Calculated properties

With LDA, we obtain for YCI in C2/m a heat of formation of -1.11 eV atom⁻¹.
Calculations on a Ge_{Ga} center (site 5 of 6) in InGa3TeSe3 in P1 (substitution level 1/12) with HSE06 (remark: doubtful) yield a cell spin magnetic moment of 0.028 Bohr magnetons and a maximum spin magnetic moment on a single atom of 0.001 Bohr magnetons.
With SCAN, we obtain for TiGaO3 in R3c a calculated bandgap of 0.00 eV.
With PBEsol, we obtain for a neutral W_{S} center in a sheet of WSSe (36-atom supercell) (remark: doubtful) a CBM depth below vacuum of 4.08 eV.
With LDA, we obtain for Hf3CN2 (001) in Immm (14.5 Å thin film) (remark: doubtful: it includes the strain energy of another functional's geometry) a γ_surf of 3.13 J/m^2.
Calculations on Li2NbOsO6 in R-3 with PBEsol yield a magnetization M of 0.18 μB per atom.
With r2SCAN+D4, we obtain for a 2D sheet of In3TeSeS in Cm (1L) an IP of 6.09 eV.
Calculations on Hf2RuNi in P4/mmm with PBEsol yield an electronic density of states near the Fermi level (within about 0.2 eV) of 0.730 states/eV per atom.
Calculations on W2MoS5Se in Cm with PET-OMat-S+D3(BJ) (machine-learned potential) yield a heat of formation of -0.91 eV atom⁻¹.
Calculations on YScInAlO6 in R3 with LDA yield a CBM effective mass of 0.46 m₀.
With r2SCAN, we obtain for the (11-20) surface of LuScPt2Bi2 in R3m (4.7 Å film) an IP of 3.73 eV.
With HSE06@PBE, we obtain for a 2D sheet of MoSeTe in P3m1 (2 ML) a calculated bandgap of 1.23 eV.
With PBEsol, we obtain for a Ge_{Si} center in NbSiAs in P4/nmm (substitution level 1/8) (remark: doubtful: it includes the strain energy of another functional's geometry) a substitutional energy of 0.61 eV.
Measurements on bulk CuGaTe2 (chalcopyrite, I-42d) find a band gap of 1.23 eV. Calculations on chalcopyrite CuGaTe2 (110) (4.2 Å thin film) with HSE03 yield a calculated bandgap of 1.91 eV.
With revPBE+D3, we obtain for a Ge_{P} center in CsH2PO4 in P2_1/m (substitution level 1/4) a cell spin magnetic moment of 1 Bohr magnetons and a maximum spin magnetic moment on a single atom of 0.199 Bohr magnetons.
Calculations on an O_{N} center (next to 3 Al and 1 In) in ScInAl2N4 in Pm (substitution level 1/16) with MACE-MPA-0 (machine-learned potential) yield a substitutional energy of -2.22 eV.